Simulation summary

* monoclinic BiGaO$_{3}$ (C2/c): r2SCAN ΔH$_{f}$ -1.64 eV atom⁻¹
* trigonal CaO$_{3}$Sc$_{2}$ (P-3m1): HSE06 computed bandgap 0.00 eV
* cubic Cu$_{2}$Ni$_{3}$S$_{4}$ (P-43m): r2SCAN+rVV10 volume per atom 15.4 Å³ per atom
* orthorhombic Sc$_{2}$Si$_{3}$Ti (Cmcm): r2SCAN magnetization M 0.00 μ_B/atom
* hexagonal CuN$_{2}$Re (P6$_{3}$/mmc), (10-10) slab: r2SCAN surface formation energy 2.58 J/m2
* monoclinic Ba$_{2}$Ge$_{2}$Sr (Pm): r2SCAN computed bandgap 0.00 eV
* triclinic FeCN$_{3}$H$_{6}$S$_{2}$ (P-1): r2SCAN+rVV10 volume per atom 11.7 Å³ per atom
* antiperovskite Mn3AgN (Pm-3m): r2SCAN stabilisation energy of non-collinear magnetic order with respect to the lowest-energy collinear order 29.6 meV per magnetic atom, energy lowering due to spin noncollinearity with the structure frozen 30.4 meV per magnetic atom, energy gain of noncoplanar order over the lowest coplanar or collinear state 13.6 meV per magnetic atom, stabilization energy of the most stable spin configuration found, collinear or not, relative to the trial's own configuration 29.6 meV per magnetic atom, angle between moments on the nearest non-collinearly aligned neighbours 80 degrees, net magnetic moment per magnetic atom with unconstrained spin directions 2.32 Bohr magnetons
* tetragonal GaHfPd$_{6}$ (P4/mmm), (110) slab: r2SCAN surface formation energy 1.82 J/m2
* Ti4C (Cmmm): r2SCAN (remark: the magnetic order is undecided) magnetization M 0.19 μ_B/atom
* rhombohedral Al$_{5}$BiP$_{4}$ (R-3m): r2SCAN+rVV10 volume per atom 22.6 Å³ per atom
* rhombohedral BaIrO$_{6}$Ra$_{2}$ (R-3): r2SCAN magnetization M 0.00 μ_B/atom
* tetragonal Ac$_{2}$Ge$_{3}$ (I-42d): r2SCAN bulk modulus K 62 GPa
* MnFeSbO6 (Pmn21): r2SCAN+U stabilisation energy of spiral magnetic order with respect to the lowest-energy collinear order 0.0 meV per magnetic atom, spin-spiral twist rate q 0 ° per nm, canting angle from collinear alignment of the spin spiral's closest spins that rotate relative to each other 0.00 degrees, proportion of the spin-twist energy penalty cancelled by competing interactions 45 %
* Na15Sn4ReO18F2 (P2, #3): DD-r2SCANH with spin-orbit coupling DD-r2SCANH minimum direct gap minus fundamental gap 0.02 eV
* triclinic Cl$_{2}$F$_{4}$K$_{2}$Re (P-1): r2SCAN+rVV10 ρ$_{calc}$ 3.92 g/cm³, energy relative to competing phases 29 meV/atom, E$_{coh}$ per atom 4.16 eV atom⁻¹